First-principles data

a-InGaZnO4 (low density, 5.53 g/cc), In atom (neighbours O at 2.07, 2.14, 2.17 and 2.30 Å; H at 1.82 Å; nearest metal Ga at 2.96 Å; 1.82 Å from the defect) at an O vacancy holding one H (charge +1; as H on metal; the missing O was bonded to 2 In and 1 Ga; nearest metals In at 2.1 Å, In at 2.2 Å, Ga at 2.9 Å, Zn at 3.8 Å and Zn at 4.1 Å) | HSE06 ΔSCF on r²SCAN geometries (remark: not checked against measurements; a learned potential made the glass; without the cell's charged background, about 0.2 eV higher per unit of positive charge) | ΔBE(In 3d) relative to the In mean in the defect-free film: 0.60 eV